According to r²SCAN+SOC, InMg2CuS4 in I-42m has a S (undoped, τ ∝ 1/DOS, 900 K) of -765 uV/K. At the r²SCAN+rVV10 and r²SCAN level, ordered InTe0.5Se0.5 in P-6m2 (remark: signs depend on the cell's orientation) shows a piezoelectric stress coefficient e22 of 0.02 C/m2.